Computed values

[PBEsol] otherwise hydrogen-terminated Si(110) surface, band of the Si-H stretch of SiH bonded to Ge and two Si (one mode per cell) at the reacting site after the step Si2H6(g) → Si2H5* + H* (at two bonded surface atoms (bare Ge and bare Ge)), cell area 1.3 nm² (remark: the product may have lower forms): harmonic normal-mode frequency = 2084 cm-1
[rev-vdW-DF2] low-cristobalite SiO2(101) (single-silanol coverage: 4.9 nm⁻²), band of the bend of CH bonded to two C and Hf (mixed with the Si-O stretch of OH bonded to Si; the 5th highest in wavenumber of 6 such; 2 modes per cell) at the reacting site after the step O-H* + HfCp(NMe2)3 → O-Hf(C5H5)(NMe2)2* + HNMe2, cell area 1.6 nm² (remark: such values missed their lab check in r2SCAN+rVV10; the product may have lower forms): harmonic vibrational frequency (intensity-weighted average) = 881 cm-1